When K5H4F (100) (space group Immm) (3.9 Å thick film) is calculated with DFT-PBEsol, the electron affinity is 0.87 eV. When BaZnOS (barium zinc oxysulfide) (space group Pca21) is calculated with HSEsol (remark: doubtful: differences from other cells or methods may come from unequal k-meshes, smearings or other settings), the calculated band gap is 2.92 eV. Experimentally, BaZnOS (orthorhombic) has a band gap of 3.9 eV. We ran SCAN+rVV10 on a neutral Fe-site vacancy (next to 4 Co and 10 Fe) in Fe9Co2Pt (space group P4/mmm) (24-atom supercell, elemental reference states) (remark: doubtful: it includes the strain energy of another functional's geometry) and found that its defect formation energy is 2.87 eV. We ran DFT-PBEsol on a neutral Sc self-interstitial in Sc5Se8 (space group C2/m) (supercell size: 26 atoms, chemical potential limit: Se-rich) and found that its defect formation energy is -0.44 eV. When HgSnBi2 (11-20) (space group R-3m) (6.6 Å thick film) is calculated with DFT-r2SCAN, the mean distance to the nearest neighbour is 2.992 Å, the distance between the film's outermost nuclei is 5.042 Å and the shortest distance between two atoms is 2.900 Å. We ran DFT-r2SCAN on Mg2Rh2Si (space group P4/mbm) and found that its density of states within about 0.4 eV of the Fermi level is 0.383 states/eV per atom. When a W atom occupying a Cu lattice site in L12 AuCu3 (on 1 of 24 sublattice sites) is calculated with DFT-PBEsol, the substitution energy is 2.16 eV. We ran r²SCAN+D3(BJ)-ATM on a neutral Ag-site vacancy (next to 9 Ag and 3 Au) in Au3Ag7Al (space group P3) (supercell size: 33 atoms) and found that its density of states within about 0.4 eV of the Fermi level is 0.267 states/eV per atom. We ran DFT-HSE06 on YSc2Hf3N6 (space group C2/m) and found that its calculated band gap is 0.00 eV. When PdCu4 (010) (space group C2/m) (7.3 Å thick film) is calculated with DFT-r2SCAN, the surface energy is 1.71 J/m2. We ran DFT-r2SCAN on Cd substituting for Tl (6-fold site) in NaAgTl2F6 (space group R3) (1 in 6) and found that its net spin moment of the cell is 1 μB and its largest spin moment on one atom is 0.591 μB. We ran DFT-PBEsol on In2GaTe3 (space group I4/mmm) and found that its calculated band gap is 0.00 eV. When Mg3CuO4 (space group Pm-3m) is calculated with MACE-MPA-0 (machine-learned potential), the energy of mixing from MgO and CuO in the Fm-3m structure is -23.64 meV/atom. We ran DFT (LDA) on a neutral Cu antisite on the Si site (site 1 of 2) in Cu2Si (space group P-62m) (supercell size: 27 atoms, chemical potential limit: Cu-rich) (remark: doubtful: it includes the strain energy of another functional's geometry) and found that its defect formation energy is -0.44 eV. We ran DFT-PBEsol on PtNi5 (110) (space group P4/mmm) (5.5 Å thick film) and found that its surface energy is 2.48 J/m2. We ran Hartree-Fock on LiAgAl2Sn2Se8 (space group Imm2) and found that its calculated band gap is 6.43 eV. We ran PET-OMat-S (machine-learned potential) on MnAuZn2 (space group I-4m2) and found that its bulk modulus is 104 GPa. We ran DFT-r2SCAN on a Cu atom occupying a Cr lattice site in Ti2CrIr2CoGa2 (space group P-4m2) (on 1 of 4 sublattice sites) and found that its lattice constant a is 4.280 Å, its lattice constant c is 6.066 Å, its mean distance from the doped site to its 8 nearest neighbours is 2.602 Å and its change in volume per atom is -0.012 %. We ran DFT-PBEsol on In5As3Sb2 (space group C2/m) and found that its shortest distance between two atoms is 2.767 Å. When a freestanding sheet of HfZr2S3Se3 (space group R3) (N = 3 layers) is calculated with HISS+SOC, the calculated smallest direct gap is 2.338 eV. When SrV2P4O14 (space group P-1) is calculated with TASK, the largest spin moment on one atom is 1.986 μB. We ran HSE12s on a freestanding sheet of LaAuSTe (space group R-3m) (1 layer thick) (remark: doubtful) and found that its calculated band gap is 0.54 eV. When Y3Sc5C2N2S4 (space group Cm) is calculated with HISS, the volume is 16.0 Å³/atom. We ran HSEsol on Ag2CuSnSe4 (100) (space group I-4) (8.8 Å thick film) and found that its work function is 5.47 eV. When Ca substituting for Mg in Mg2Ga (space group P63/mmc) (1 in 36) is calculated with DFT-HSE06, the density of states within about 0.4 eV of the Fermi level is 0.339 states/eV per atom. We ran DFT-r2SCAN on Si substituting for Bi in Ag2SnBiTe4 (space group P2/m) (1 in 4) and found that its lattice constant a is 7.412 Å, its lattice constant b is 4.306 Å, its lattice constant c is 7.456 Å, its mean distance from the doped site to its 6 nearest neighbours is 2.908 Å and its change in volume per atom is -2.334 %. When a film, in (001) orientation, of Sc5Bi4Se (roughly 15 angstroms thick, using the ordered phase's crystallographic axes, outermost bismuth atoms replaced by indium) is calculated with DFT (LDA), the density of states within about 0.2 eV of the Fermi level is 0.679 states/eV per atom. When Rh substituting for Co (site 2 of 3) in Co3Pd5Ni2 (space group P3m1) (16.7% Rh) is calculated with SOGGA, the density of states within about 0.4 eV of the Fermi level is 1.298 states/eV per atom, the spin polarisation near the Fermi level is -51.38 %, the net spin moment of the cell is 16.18 μB and the largest spin moment on one atom is 1.999 μB. When Zr2TaFe (110) (space group P4mm) (10.9 Å thick film) is calculated with DFT-HSE06, the calculated band gap is 0.00 eV. When a neutral Ir antisite on the Mg site in Mg3Y3IrAgCu (space group P3) (supercell size: 27 atoms) is calculated with DFT-HSE06, the density of states within about 0.4 eV of the Fermi level is 0.590 states/eV per atom. We ran MS0 on the (100) surface of NbAuAl (space group I4mm) (8.9 Å film) and found that its work function is 3.89 eV. When a neutral Hg-site vacancy (site 2 of 3) in Hg5O4Br2 (space group Ibam) (44-atom supercell, elemental reference states) is calculated with DFT-HSE06 (remark: doubtful: it includes the strain energy of another functional's geometry), the defect formation energy is 4.36 eV.